tetragonal Hg2GeTe4 [I-4, tetragonal] by r²SCAN+rVV10 -> bulk modulus B0 33 GPa